Task: estimate the DFT (r2SCAN) result for TiN [Fm-3m] (under a constant hydrostatic tension of 2 GPa, in tension along [111], other stresses relaxed, stress and strain counted from the hydrostatic state) (remark: past the first instability in r2SCAN).
Answer: enthalpy change ΔH at a tensile strain of 45% 1829.5 meV atom⁻¹ and enthalpy change ΔH at a tensile strain of 47.5% 1977.9 meV atom⁻¹